Simulation summary

Er3Cu4Si4 (Immm) by r2SCAN meta-GGA → volume 16 Å³ per atom
ZnGaSbTe (#31) by DD-RSH-CAM with spin-orbit coupling → calculated excess of the least direct gap over the band gap by DD-RSH-CAM 0.12 eV
orthorhombic LaInO3 (Pnma) by HSE06 with spin-orbit coupling where it matters, over all directions → electron effective mass 0.44 electron masses
(121)-oriented MgCdSn2As4 surface (#82) by r2SCAN meta-GGA → surface energy 0.7 J/m²
(201)-oriented α-La2S3 surface by r2SCAN+rVV10 → surface energy 0.8 J/m²
AgCu8Mg16In7Se32 (#1) by HSE06 hybrid DFT → calculated band gap 0.0 eV
Ba2Pd9Sb3 (C2/c), interstitial Cl by r2SCAN meta-GGA → binding energy of one added Cl atom 0.67 eV, volume that one added Cl atom takes up 24.1 Å³, change of the cell's net moment with one Cl atom added 0.00 μB
SbTeSe (C2/m) by r2SCAN+D4 → magnetic moment 0.0 μB per atom